hydroxylated monoclinic ZrO₂(-111) surface (4.5 bridging OH/nm²), O atom (bonded to C and Hf, and to Zr of the surface; one of 2 alike) of intact adsorbed Hf(OMe)4, coverage 0.75 per nm²; PBEsol ΔSCF on r2SCAN+rVV10 geometries (remark: not checked against measurements; a bond of the surface opens); core-level O 1s binding-energy shift (relative to O bonded to C and Hf in gaseous Hf(OMe)4): -0.67 eV
wurtzite GaN, O_N–Sc_Ga center, charge +1, atom: O with 3 Ga at 2.01 to 2.03 Å and 1 Sc at 2.08 Å, part of the defect; PBEsol ΔSCF on r2SCAN geometries (remark: such values missed their lab check); core-level O 1s binding-energy shift (relative to O on N's site at charge +1): -0.09 eV